{"compound": "Cl1 Hg3 I2 P1", "space_group": "Pm", "method": "SCAN+rVV10", "formation energy per atom [eV atom⁻¹]": -0.4}
{"compound": "ordered Sc0.6In0.2Ga0.2N", "space_group": "Imm2", "method": "DFT-PBEsol", "formation energy per atom [eV atom⁻¹]": -1.2}